{"compound": "amorphous ternary oxide containing indium and gallium in a mole ratio of 2 to 1", "system": "O atom (bonded to 2 In and 1 Ga; 2.40 Å from the defect) at interstitial H (charge -1; as a hydroxyl; nearest metals In at 2.6 Å, In at 2.6 Å, Ga at 2.8 Å, Ga at 2.9 Å and In at 2.9 Å)", "method": "HSE06 on r2SCAN geometries", "remark": "such values missed their lab check; a learned potential made the glass; it may ionize in a larger cell; metals trap two of the electrons, and in HSE06 such forms are almost never as stable as charge +1; includes a lasting rearrangement of the glass", "quadrupole coupling C_Q of ¹⁷O [MHz]": 3.45}